Relaxed structures from a DFT study of Be on Al's site at the Al core of the 30° Shockley partial in AlAs (F-43m)

They can include metastable forms and reference structures, such as a clean host or a free molecule. Learned potentials proposed many of the starting structures, and made any amorphous part.

The defect in the dipole's cell (Al287As288Be, charge +1), relaxed in r2SCAN:
576
Lattice="21.4726 -19.6914 0.9582 20.3661 19.6914 -0.876 0 0 16.0645" pbc="T T T"
As 12.512 9.416 -0.374
Al 14.849 10.227 -0.255
Al 28.777 10.218 -0.302
As 17.217 6.143 -0.202
As 24.19 6.132 -0.167
Al 26.502 6.948 -0.218
Al 19.543 6.952 -0.169
As 19.513 9.41 -0.188
As 26.467 9.403 -0.232
Al 21.835 10.223 -0.182
As 14.874 12.695 -0.235
As 21.834 12.682 -0.152
Al 17.209 13.508 -0.16
Al 24.149 13.497 -0.18
As 21.956 2.858 -0.08
Al 17.288 3.687 -0.133
Al 24.267 3.678 -0.099
As 17.27 15.972 -0.075
As 24.169 15.956 -0.107
Al 19.607 16.805 -0.051
Al 15.239 0.415 0.043
Al 22.081 0.404 0.047
As 12.994 -0.462 0.127
As 19.77 -0.413 0.057
Al 19.905 -2.869 0.172
Al 26.916 -2.867 0.236
Al 13.016 -2.926 0.281
As 29.34 -6.956 0.388
As 31.686 -3.607 0.375
Al 10.744 -6.312 0.464
Al 31.667 -6.101 0.478
As 10.779 -3.9 0.469
As 8.405 -7.027 0.595
Al 6.103 -2.904 0.706
Al 34.044 -2.878 0.781
As 6.147 -0.43 0.846
Al 3.908 0.443 0.95
As 34.301 -0.409 1.109
As 41.267 -0.421 1.058
Al 38.972 0.421 1.117
As 4.234 2.886 1.2
Al 6.596 3.683 1.269
Al 34.538 3.773 1.447
As 6.653 6.145 1.372
Al 32.25 0.745 1.54
As 34.586 6.213 1.505
Al 8.999 6.93 1.556
Al 11.345 10.256 1.612
As 11.441 2.817 1.665
As 13.707 6.138 1.711
Al 29.981 6.97 1.712
As 29.946 9.424 1.687
As 9.596 -0.616 1.754
As 32.213 3.1 1.772
Al 13.764 3.678 1.787
As 20.708 6.134 1.847
As 27.668 6.149 1.78
Al 23.026 6.948 1.839
Al 16.039 6.954 1.792
As 16.021 9.416 1.765
As 22.993 9.405 1.823
Al 18.351 10.227 1.818
Al 25.309 10.217 1.785
As 18.364 12.689 1.848
As 25.299 12.673 1.811
As 18.461 2.862 1.897
As 25.439 2.864 1.914
Al 20.779 3.678 1.912
Al 27.744 3.695 1.875
Al 20.689 13.507 1.867
As 20.739 15.968 1.948
Al 23.06 16.802 1.929
Al 25.58 0.415 2.04
As 16.308 -0.415 2.105
As 23.276 -0.418 2.059
As 30.205 -0.395 2.054
Al 11.786 0.402 2.054
Al 18.612 0.41 2.061
As 18.76 -16.811 2.194
Al 21.079 -15.981 2.159
As 21.145 -13.522 2.241
As 21.088 -3.688 2.186
Al 16.439 -2.872 2.212
Al 23.404 -2.872 2.194
Al 16.529 -12.682 2.298
Al 23.469 -12.704 2.251
As 16.532 -10.23 2.327
As 23.494 -10.242 2.282
Al 18.846 -9.417 2.283
Al 25.822 -9.428 2.328
As 18.826 -6.96 2.268
As 25.819 -6.963 2.302
Al 14.18 -6.168 2.35
Al 21.142 -6.145 2.253
As 14.141 -3.708 2.308
As 28.12 -3.675 2.284
Al 30.452 -2.852 2.334
Al 28.148 -6.145 2.373
Al 9.564 -3.018 2.394
As 30.494 -10.282 2.472
Al 11.891 -9.456 2.466
As 11.881 -7.008 2.495
As 32.835 -6.951 2.519
Al 7.242 -6.212 2.611
Al 35.178 -6.164 2.72
As 7.254 -3.759 2.664
Al 7.499 0.412 2.732
As 35.224 -3.689 2.8
Al 37.582 -2.886 2.893
As 2.837 -0.424 2.967
Al 0.548 0.422 3.022
As 37.757 -0.42 3.092
Al 35.489 0.479 3.152
As 7.818 2.822 3.263
As 35.665 2.916 3.428
Al 33.381 6.964 3.534
Al 10.189 3.588 3.607
As 10.181 6.073 3.593
As 12.512 9.414 3.643
Be 31.076 3.807 3.688
As 31.115 6.068 3.662
Al 12.511 6.936 3.697
Al 28.785 10.238 3.699
As 14.946 2.856 3.835
As 28.992 2.956 3.847
As 17.212 6.134 3.815
As 24.193 6.137 3.845
Al 19.539 6.948 3.849
Al 26.505 6.958 3.791
As 19.515 9.409 3.828
As 26.473 9.415 3.782
Al 14.846 10.233 3.761
Al 21.838 10.225 3.835
As 14.865 12.704 3.781
Al 24.165 13.507 3.835
As 21.951 2.859 3.929
Al 17.278 3.675 3.887
Al 24.258 3.68 3.906
As 21.847 12.687 3.864
Al 17.202 13.51 3.855
As 17.253 15.974 3.94
As 24.217 15.972 3.907
Al 22.097 0.405 4.047
Al 29.009 0.528 4.021
Al 19.588 16.803 3.964
As 19.8 -0.42 4.061
As 26.749 -0.406 4.073
Al 15.086 0.408 4.08
As 22.22 -16.81 4.162
Al 17.618 -15.971 4.216
Al 24.553 -15.983 4.174
As 17.609 -3.699 4.215
As 24.592 -3.686 4.223
Al 19.915 -2.875 4.185
As 12.748 -0.429 4.191
As 17.671 -13.514 4.292
As 24.625 -13.524 4.263
Al 19.988 -12.697 4.256
Al 26.959 -12.713 4.329
As 20.004 -10.237 4.288
As 26.993 -10.246 4.349
Al 15.363 -9.439 4.348
Al 22.325 -9.421 4.286
As 15.351 -6.983 4.34
As 22.313 -6.961 4.269
Al 17.659 -6.156 4.278
Al 24.637 -6.148 4.296
Al 12.958 -2.885 4.3
Al 26.915 -2.862 4.261
As 13.06 -10.278 4.436
As 29.337 -6.957 4.407
As 31.685 -3.617 4.411
Al 29.327 -9.436 4.456
Al 10.69 -6.151 4.486
Al 31.667 -6.112 4.501
As 10.646 -3.659 4.498
As 8.396 -6.999 4.606
Al 6.175 -2.903 4.718
Al 34.041 -2.872 4.809
As 6.433 -0.436 4.813
Al 4.093 0.411 4.937
As 34.278 -0.4 5.13
As 41.192 -0.422 5.074
Al 38.9 0.426 5.134
As 4.265 2.868 5.207
Al 6.614 3.673 5.269
As 6.662 6.138 5.377
Al 34.533 3.774 5.467
As 34.583 6.213 5.521
As 32.191 3.106 5.552
Al 9.003 6.929 5.565
Al 29.974 6.976 5.636
Al 11.346 10.256 5.629
Al 32.232 0.743 5.652
As 11.398 2.787 5.706
As 13.695 6.119 5.732
As 29.943 9.429 5.683
Al 13.742 3.653 5.813
Al 27.724 3.699 5.809
As 27.664 6.154 5.792
Al 16.031 6.944 5.807
As 16.018 9.409 5.777
As 22.993 9.402 5.839
Al 18.349 10.224 5.832
Al 25.308 10.212 5.799
As 25.295 12.667 5.833
As 18.467 2.861 5.911
As 25.423 2.865 5.916
Al 20.783 3.677 5.927
As 20.711 6.133 5.862
Al 23.028 6.945 5.853
As 18.364 12.687 5.858
Al 20.69 13.507 5.877
Al 23.064 16.807 5.928
Al 18.626 0.408 6.044
Al 25.537 0.414 6.049
As 20.742 15.97 5.951
As 16.329 -0.422 6.058
As 23.244 -0.423 6.075
As 30.178 -0.404 6.064
As 18.74 -16.81 6.211
Al 21.065 -15.981 6.177
As 21.081 -3.692 6.207
Al 16.44 -2.878 6.21
Al 23.396 -2.876 6.211
As 21.137 -13.522 6.257
Al 16.526 -12.682 6.316
Al 23.461 -12.7 6.269
As 16.53 -10.23 6.349
As 23.49 -10.24 6.298
Al 18.844 -9.418 6.301
Al 25.819 -9.429 6.346
As 18.822 -6.962 6.289
As 25.816 -6.965 6.319
Al 14.184 -6.174 6.347
Al 21.138 -6.149 6.272
As 14.142 -3.716 6.284
As 28.113 -3.678 6.306
Al 11.659 0.388 6.273
Al 11.89 -9.462 6.438
As 11.883 -7.014 6.438
Al 28.144 -6.148 6.393
Al 30.445 -2.857 6.37
As 30.495 -10.283 6.485
As 32.835 -6.953 6.54
Al 7.238 -6.224 6.638
Al 9.538 -3.015 6.631
Al 35.174 -6.153 6.74
As 7.232 -3.776 6.718
As 35.214 -3.678 6.831
Al 37.574 -2.88 6.914
As 2.859 -0.416 6.908
Al 0.56 0.421 6.983
Al 7.368 0.437 6.955
As 37.721 -0.416 7.125
Al 35.432 0.458 7.239
As 9.541 -0.608 7.254
As 7.78 2.857 7.3
As 35.64 2.903 7.449
Al 33.42 7.012 7.55
Al 10.166 3.606 7.637
As 10.173 6.085 7.611
Al 31.102 3.789 7.661
As 31.104 6.229 7.667
Al 12.508 6.939 7.713
As 12.513 9.415 7.66
Al 28.777 10.218 7.706
As 14.969 2.858 7.848
As 28.841 2.897 7.848
As 17.219 6.142 7.829
Al 26.501 6.949 7.806
As 19.514 9.41 7.844
As 26.467 9.403 7.799
Al 14.848 10.231 7.773
As 14.872 12.7 7.79
As 21.953 2.856 7.948
Al 17.289 3.686 7.899
Al 24.263 3.677 7.924
As 24.19 6.132 7.863
Al 19.544 6.951 7.863
Al 21.836 10.222 7.85
As 21.834 12.682 7.88
Al 17.208 13.51 7.867
Al 24.15 13.496 7.851
As 17.269 15.974 7.947
As 24.169 15.956 7.924
Al 28.957 0.458 8.022
Al 19.605 16.807 7.975
As 19.767 -0.415 8.085
As 26.689 -0.421 8.069
Al 15.242 0.415 8.075
Al 22.076 0.402 8.072
As 22.225 -16.812 8.166
Al 17.595 -15.979 8.234
Al 24.559 -15.986 8.177
As 17.593 -3.689 8.233
As 24.578 -3.697 8.238
Al 19.903 -2.871 8.202
As 12.996 -0.462 8.16
As 17.665 -13.521 8.309
As 24.627 -13.527 8.269
Al 19.982 -12.702 8.274
Al 26.964 -12.724 8.339
As 20.002 -10.243 8.304
Al 22.322 -9.427 8.304
As 22.308 -6.968 8.285
Al 24.63 -6.156 8.313
Al 17.652 -6.147 8.295
Al 13.017 -2.927 8.312
Al 26.896 -2.871 8.279
As 26.993 -10.255 8.363
Al 15.362 -9.421 8.365
As 15.339 -6.965 8.359
As 29.337 -6.961 8.424
As 31.69 -3.616 8.433
As 13.047 -10.226 8.453
Al 29.327 -9.44 8.471
Al 10.745 -6.313 8.492
Al 31.665 -6.105 8.518
As 10.78 -3.9 8.5
As 8.405 -7.028 8.618
Al 6.103 -2.905 8.738
Al 34.043 -2.821 8.844
As 6.147 -0.431 8.876
Al 3.908 0.442 8.978
As 41.253 -0.419 9.071
Al 38.952 0.418 9.125
As 34.18 -0.366 9.198
As 4.234 2.885 9.232
Al 6.596 3.683 9.301
As 6.652 6.144 9.405
Al 34.533 3.762 9.498
As 34.582 6.206 9.536
Al 8.999 6.929 9.588
Al 11.345 10.256 9.646
As 11.441 2.817 9.698
As 32.226 3.029 9.659
As 13.708 6.137 9.744
Al 29.953 7.012 9.695
As 29.939 9.455 9.709
As 9.596 -0.617 9.787
Al 13.766 3.677 9.82
As 27.662 6.148 9.814
Al 16.04 6.954 9.823
As 16.021 9.416 9.793
Al 18.351 10.228 9.849
Al 25.31 10.217 9.816
As 25.299 12.673 9.843
As 18.464 2.862 9.931
As 25.421 2.86 9.945
Al 20.783 3.677 9.946
Al 27.719 3.692 9.883
As 20.71 6.133 9.88
Al 23.028 6.947 9.871
As 22.995 9.404 9.855
As 18.363 12.69 9.877
Al 20.688 13.508 9.897
As 30.073 -0.434 10.005
As 20.737 15.97 9.976
Al 23.059 16.802 9.958
As 16.313 -0.414 10.138
As 23.251 -0.424 10.092
Al 11.787 0.402 10.087
Al 18.617 0.41 10.095
Al 25.548 0.406 10.077
As 18.746 -16.814 10.217
Al 21.068 -15.985 10.186
As 21.079 -3.693 10.219
Al 16.441 -2.871 10.244
Al 23.393 -2.877 10.227
As 21.139 -13.526 10.271
Al 16.525 -12.684 10.332
Al 23.464 -12.71 10.283
As 23.488 -10.249 10.314
Al 18.844 -9.42 10.315
As 18.822 -6.963 10.3
As 25.808 -6.976 10.334
Al 21.138 -6.149 10.286
As 14.142 -3.705 10.34
As 28.092 -3.698 10.32
Al 32.201 0.683 10.333
As 16.53 -10.231 10.36
Al 25.815 -9.437 10.36
Al 14.182 -6.165 10.381
Al 28.134 -6.158 10.408
Al 9.565 -3.019 10.425
Al 30.409 -2.842 10.362
As 30.494 -10.283 10.504
Al 11.894 -9.449 10.493
As 11.881 -7.002 10.526
As 32.839 -6.953 10.554
Al 7.244 -6.215 10.639
Al 35.181 -6.162 10.749
As 7.255 -3.762 10.695
As 35.239 -3.697 10.826
Al 7.497 0.411 10.764
Al 37.594 -2.884 10.922
As 2.835 -0.424 10.992
Al 0.545 0.422 11.04
As 37.806 -0.428 11.115
Al 35.512 0.391 11.191
As 7.817 2.821 11.295
As 35.661 2.864 11.457
Al 10.188 3.587 11.639
As 10.181 6.072 11.625
Al 33.432 7.003 11.567
Al 31.143 3.829 11.721
As 31.105 6.258 11.699
Al 12.511 6.935 11.729
As 12.513 9.413 11.676
Al 28.781 10.243 11.735
As 17.213 6.135 11.847
Al 26.504 6.959 11.827
As 26.473 9.415 11.816
Al 14.848 10.229 11.791
As 14.869 12.697 11.809
As 14.947 2.857 11.868
As 28.892 2.864 11.879
Al 17.28 3.676 11.92
Al 24.261 3.68 11.947
As 24.195 6.136 11.881
Al 19.54 6.949 11.881
As 19.515 9.41 11.86
Al 21.838 10.226 11.867
As 21.845 12.689 11.895
Al 17.204 13.507 11.887
Al 24.165 13.508 11.867
As 24.215 15.974 11.939
As 21.955 2.858 11.966
As 17.259 15.97 11.971
Al 19.592 16.803 11.996
As 19.803 -0.418 12.1
As 26.7 -0.423 12.112
Al 15.088 0.409 12.113
Al 22.101 0.405 12.093
Al 28.998 0.394 12.053
As 22.216 -16.81 12.188
Al 17.599 -15.986 12.244
Al 24.549 -15.984 12.204
As 17.611 -3.694 12.249
Al 19.916 -2.873 12.22
As 12.75 -0.428 12.223
As 17.668 -13.524 12.323
As 24.625 -13.525 12.294
Al 19.984 -12.703 12.288
As 20.001 -10.242 12.32
Al 22.321 -9.427 12.319
As 22.306 -6.968 12.302
Al 17.664 -6.15 12.311
Al 24.629 -6.157 12.329
As 24.575 -3.699 12.256
Al 12.959 -2.883 12.333
Al 26.893 -2.872 12.294
Al 26.959 -12.712 12.361
As 26.994 -10.246 12.38
Al 15.376 -9.425 12.381
As 15.356 -6.972 12.373
As 29.343 -6.953 12.437
As 31.704 -3.593 12.425
As 13.07 -10.249 12.47
Al 29.329 -9.432 12.488
Al 10.69 -6.149 12.519
Al 31.671 -6.087 12.526
As 10.646 -3.658 12.531
As 8.396 -6.996 12.639
Al 6.174 -2.905 12.75
Al 34.084 -2.858 12.837
As 6.429 -0.437 12.844
Al 32.292 0.683 12.935
Al 4.087 0.411 12.967
As 41.219 -0.424 13.104
As 34.43 -0.444 13.235
Al 38.934 0.421 13.156
As 4.262 2.868 13.238
Al 6.612 3.673 13.3
As 6.661 6.138 13.409
Al 34.571 3.77 13.491
As 34.597 6.212 13.555
Al 9.003 6.93 13.597
As 11.397 2.787 13.738
As 32.287 3.007 13.71
Al 29.954 7.012 13.729
As 29.94 9.455 13.732
Al 11.345 10.26 13.659
Al 13.742 3.653 13.845
As 13.695 6.119 13.764
As 27.663 6.148 13.829
Al 16.031 6.944 13.84
As 16.018 9.409 13.81
Al 25.308 10.214 13.834
As 18.468 2.863 13.945
Al 27.725 3.691 13.876
As 20.711 6.134 13.895
Al 23.028 6.946 13.888
As 22.993 9.403 13.872
Al 18.348 10.224 13.865
As 18.364 12.687 13.893
As 25.294 12.668 13.865
Al 20.69 13.508 13.91
As 25.426 2.86 13.961
Al 20.785 3.678 13.963
As 20.741 15.971 13.986
Al 23.063 16.808 13.962
As 16.33 -0.42 14.092
As 23.256 -0.421 14.124
As 30.304 -0.355 14.058
Al 18.628 0.41 14.081
Al 25.555 0.407 14.105
As 18.743 -16.811 14.238
Al 21.064 -15.981 14.206
As 21.082 -3.69 14.242
Al 16.441 -2.876 14.244
Al 23.397 -2.875 14.247
As 21.139 -13.522 14.288
Al 16.536 -12.679 14.347
Al 23.462 -12.699 14.3
As 23.492 -10.239 14.33
Al 18.848 -9.416 14.334
As 18.824 -6.96 14.323
As 25.82 -6.962 14.35
Al 21.14 -6.147 14.305
As 14.143 -3.713 14.318
As 28.125 -3.671 14.326
Al 11.658 0.388 14.305
As 16.535 -10.226 14.382
Al 25.821 -9.426 14.377
Al 14.186 -6.17 14.381
Al 28.149 -6.139 14.418
Al 30.447 -2.798 14.358
As 30.496 -10.282 14.517
Al 11.895 -9.453 14.478
As 11.884 -7.007 14.473
As 32.836 -6.949 14.565
Al 7.238 -6.225 14.675
Al 9.537 -3.015 14.664
Al 35.182 -6.172 14.772
As 7.232 -3.777 14.752
As 35.237 -3.707 14.856
Al 37.59 -2.885 14.948
As 2.862 -0.416 14.945
Al 0.564 0.422 15.023
Al 7.365 0.436 14.987
As 37.81 -0.427 15.17
Al 35.544 0.457 15.222
As 9.539 -0.608 15.286
As 7.779 2.856 15.332
As 35.671 2.903 15.484
As 10.173 6.085 15.643
Al 33.429 7.014 15.581
Al 10.165 3.606 15.668
Al 31.143 3.775 15.743
As 31.119 6.218 15.717
Al 12.507 6.939 15.745
As 14.968 2.858 15.88
As 28.874 2.898 15.899
Al 29.057 0.459 16.017
As 26.768 -0.413 16.115
As 22.225 -16.81 16.198
Al 24.559 -15.985 16.209
Al 17.616 -15.974 16.27
As 17.675 -13.516 16.342
As 24.628 -13.525 16.301
Al 19.99 -12.697 16.306
As 20.007 -10.238 16.337
Al 22.327 -9.422 16.336
As 22.316 -6.962 16.318
Al 17.653 -6.145 16.328
Al 24.639 -6.148 16.343
As 17.594 -3.687 16.267
As 24.593 -3.688 16.27
Al 26.965 -12.721 16.371
As 26.995 -10.252 16.395
Al 15.365 -9.419 16.397
As 15.341 -6.963 16.392
As 13.05 -10.225 16.487
Al 29.329 -9.436 16.502
